Simulation summary

At the harmonic transition-state theory on optB88-vdW//rev-vdW-DF2 level, *IrF6 → *IrF5 + *F on Ir(111) predosed with fluorine to 9.7 atoms nm⁻² (1.03 nm² cell) (remark: the same calculation in rev-vdW-DF2 missed its lab check on clean surfaces' barriers; may be too fast, as any rise to the separated fragments isn't counted) shows a log10 k_fwd (s⁻¹) at 200 °C of 7.1, a log10 k_fwd (s⁻¹) at 300 °C of 8.1, a log10 k_fwd (s⁻¹) at 400 °C of 8.8 and a log₁₀ of the reaction probability per gas-surface collision at 300 °C, without blocking by the layer of 0.0.